Computed values

crystal  symmetry  case  method  remark  distance from Ca to Ge (the 2 nearest Ge among the neighbors of Ca and of its starting site) [Å]  distance from Ca to Ge (the 3rd to 4th nearest Ge among the neighbors of Ca and of its starting site) [Å]
zinc-blende GeSi  F-43m  Ca on Si's site, ordered model, neutral, Ca relaxed off the site  r2SCAN  rough, as its electronic state depends on the k-points  2.75  2.86